Q: What does optB88-vdW give for a neutral Ga-on-Te antisite (next to 3 Ga) in a sheet of GaAlTe2 (under -0.8% of biaxial strain in its plane, 36-atom cell)?
A: The largest spin moment on one atom is 0.212 μB.